Task: estimate the r²SCAN + transition-state theory with a kT/h prefactor result for a vacant O site near the interface of orthorhombic-phase Hf0.5Zr0.5O2(100) on amorphous Al2O3 (0.1 Å into the orthorhombic Hf0.5Zr0.5O2 from interface 2, total charge +1, reaction: H in the O vacancy → the vacancy + H on a nearby anion) (remark: one path at one site in one model; the reactants have a lower arrangement; not checked against measurements).
Answer: log10 of the zero-point-corrected forward rate per second (at 125 °C) -25.8 and log10 of the zero-point-corrected forward rate per second (at 400 °C) -9.7

Q: What does r2SCAN give for the Li_Ga–Mn_Ga center in gallium mononitride (GaN) (charge -1, Cs symmetry, local vibrational mode: the highest of 7, mostly of atoms other than the defect's Li) (remark: may lie within the host's longitudinal optical band)?
A: The isotope shift of the harmonic wavenumber (¹⁵N in place of ¹⁴N at an N 2.19 Å from the defect's Li) is -8.6 cm-1.